Simulation summary

Within LAK on r2SCAN geometries, a Zn atom (bonded to 4 O; 2.82 Å from the defect) at interstitial H (charge -1; as a hydroxyl; nearest metals Zn at 2.5 Å, Ga at 2.7 Å, Ga at 2.8 Å, Zn at 2.8 Å and In at 2.9 Å) in a-InGaZnO$_{4}$ cooled at a rate of 3 × 10¹² K/s (remark: such values missed their lab check; a learned potential made the glass; metals trap two of the electrons, and in HSE06 such forms are almost never as stable as charge +1) is found to have a quadrupole coupling C_Q of ⁶⁷Zn of -30.2 MHz.